amorphous-phase InGaZnO4, nearest metal to an H on metal at an O vacancy holding two H (charge +2) by HSE06 on r2SCAN geometries (remark: such values missed their lab check; a learned potential made the glass; some sites include a lasting rearrangement of the glass) => upper end of the range of unsigned ⁷¹Ga quadrupole couplings C_Q at 6 such gallium sites 23.7 MHz, 1σ variability of the ⁷¹Ga QCC magnitude (C_Q) among 6 Ga sites 5.0 MHz